Calculated properties

With DFT-r2SCAN, we obtain for K2Ba2BiSb in P-4m2 (-2.25% biaxial strain in the (100) plane, other dimensions held) a static dielectric constant ε_0 of 8.8.
With DFT-HSE06, we obtain for zinc-blende ZnSe in F-43m (under uniaxial strain of +1.5% in the [111] direction) a theoretical band gap of 2.36 eV. Measurements on unstrained ZnSe (F-43m) find a band gap of 2.58 eV (298 K, direct).
Calculations on rhombohedral Rb2Na2HgAs2 in R-3m (using the K2Na2HgAs2 cell parameters) with DFT-r2SCAN yield a theoretical band gap of 1.14 eV.
With optB88-vdW, we obtain for tetragonal RhPdZnAl in P4mm a D(E) averaged from about 0.2 eV below to about 0.2 eV above E_F of 0.319 states/eV per atom and an avg. Fermi velocity v_F of 5.806 10⁵ m/s.
Calculations on CaCo2Si2N in I4/mmm with DFT (LDA) yield a lowest zone-centre optic mode frequency (negative when imaginary) of 148.6 cm-1.
With DFT-PBEsol, we obtain for orthorhombic GeSi2 in Imma (-3% (001) biaxial strain, out-of-plane dimension fixed) an average nearest-neighbor distance of 2.320 Å, a shortest Si–X distance (X in the first shell) of 2.305 Å and a first-shell Si bond distance (max.) of 2.350 Å.
Calculations on trigonal ordered ZrSSe0.5Te0.5 in P3m1 with r2SCAN+rVV10 yield a D(E) averaged from about 0.2 eV below to about 0.2 eV above E_F of 0.228 states/eV per atom.
Calculations on trigonal SrNiSeO6 in P312 (4 GPa) with DFT-PBEsol yield a lowest zone-centre optic mode frequency (negative when imaginary) of 137.0 cm-1.
With DFT (LDA), we obtain for orthorhombic SrMg3O4 in Cmmm (using the CaMg3O4 cell parameters) a theoretical band gap of 3.87 eV.
Calculations on LaTeI in P4/nmm with MS1 yield a volume per atom of 35.0 A^3/atom.
Calculations on trigonal CaAl2C2 in P-3m1 with DFT-r2SCAN yield an effective mass of electrons of 0.39 mₑ.
Calculations on HfTiO4 in I41md (+3.6% uniaxial strain along [001], other dimensions held) with DFT-HSE06 yield a theoretical smallest direct gap of 4.030 eV, an E(ε) − E(0) of 22.28 meV per atom and a σ (uniaxial, tension positive) of 16.54 GPa.
With PET-OMAD-S (machine-learned potential), we obtain for Pt3In2Cu in P-3m1 a volume per atom of 16.3 A^3/atom.
Calculations on tetragonal Mg2NiAg in P4/mmm with DFT-PBEsol yield a lowest zone-centre optic mode frequency (negative when imaginary) of 111.8 cm-1.
With DFT-r2SCAN, we obtain for monoclinic Sc2SnSiO7 in Cm (using the Sc2SnGeO7 cell parameters) a static dielectric constant ε_0 of 11.3.
Calculations on Ca3ZnAl3Sn2 in P-62m with optB88-vdW yield a theoretical band gap of 0.00 eV.